PET-OMat-S (machine-learned potential) predicts that monoclinic MgS₂SeTeZn₃ (Pm) has a S-wave velocity of the polycrystalline material of 2.346 km s⁻¹ and a θD from elastic constants of 270.4 K.
r2SCAN meta-GGA predicts that rhombohedral BaF₆Mo (R-3m) has a max. atomic spin moment ms of 1.291 μ_B.